DFT results

According to DFT-r2SCAN, Ti4MnPd3 (P4/mmm) has a modulus of rigidity of 57 GPa and a Young's modulus of 153 GPa. At the r2SCAN+rVV10 level, CaAg2S2 (I41/amd) shows a modulus of rigidity of 22 GPa and a Young's modulus of 57 GPa. According to DFT-r2SCAN, CaNb2Ru3 (P4/mmm) has a modulus of rigidity of 75 GPa and a Young's modulus of 191 GPa. According to DFT-r2SCAN, Na5Ca2 (I4/mmm) has a modulus of rigidity of 4 GPa and a Young's modulus of 10 GPa. According to r2SCAN+U, CsFeO2 (Fd-3m) has a modulus of rigidity of 22 GPa and a Young's modulus of 61 GPa. At the r2SCAN+rVV10 level, Cs2TaCl4F2 (C2/m) shows a modulus of rigidity of 6 GPa and a Young's modulus of 16 GPa. At the DFT-r2SCAN level, MgCd2Se2S (Cmc21) shows a modulus of rigidity of 16 GPa and a Young's modulus of 45 GPa. According to DFT-r2SCAN, GdBi3Fe4O12 (Pm) has a modulus of rigidity of 74 GPa and a Young's modulus of 195 GPa. According to r2SCAN+rVV10, Ag2HgSnTe4 (I-42m) has a modulus of rigidity of 13 GPa and a Young's modulus of 34 GPa. At the DFT-r2SCAN level, MnNb3S6 (P6322) shows a modulus of rigidity of 52 GPa and a Young's modulus of 127 GPa. According to DFT-r2SCAN, V2NiGa (Immm) has a modulus of rigidity of 71 GPa and a Young's modulus of 184 GPa. At the DFT-r2SCAN level, Ba4PtZn3 (Pmm2) shows a modulus of rigidity of 7 GPa and a Young's modulus of 18 GPa. At the DFT-r2SCAN level, Ba2CaTeO6 (Fm-3m) shows a modulus of rigidity of 72 GPa and a Young's modulus of 179 GPa. According to DFT-r2SCAN, HgZn2Te3 (Cc) has a modulus of rigidity of 21 GPa and a Young's modulus of 54 GPa. According to r2SCAN+rVV10, Y2SiP (Cmcm) has a modulus of rigidity of 61 GPa and a Young's modulus of 150 GPa. At the DFT-r2SCAN level, Sc2In (P63/mmc) shows a modulus of rigidity of 43 GPa and a Young's modulus of 107 GPa. According to DFT-r2SCAN, Sc5Ga2O2 (Imma) has a modulus of rigidity of 47 GPa and a Young's modulus of 121 GPa. At the r2SCAN+rVV10 level, VS2Br2 (P-1) shows a modulus of rigidity of 15 GPa and a Young's modulus of 36 GPa. According to DFT-r2SCAN, TiVC2 (C2/m) has a modulus of rigidity of 212 GPa and a Young's modulus of 513 GPa. According to DFT-r2SCAN, SrMg2N2 (P-3m1) has a modulus of rigidity of 78 GPa and a Young's modulus of 186 GPa. According to DFT-r2SCAN, Sr5ZnTl4 (P4/mmm) has a modulus of rigidity of 19 GPa and a Young's modulus of 47 GPa. According to DFT-r2SCAN, SrGa2O4 (strontium gallate) (P63) has a modulus of rigidity of 37 GPa and a Young's modulus of 96 GPa. In the lab, NbC (Fm-3m) shows a shear modulus of 182 GPa and a Young's modulus of 580 GPa. At the DFT-r2SCAN level, rock-salt NbC (Fm-3m) shows a modulus of rigidity of 215 GPa and a Young's modulus of 524 GPa. At the r2SCAN+rVV10 level, TlEr3Te2 (C2/m) shows a modulus of rigidity of 34 GPa and a Young's modulus of 87 GPa.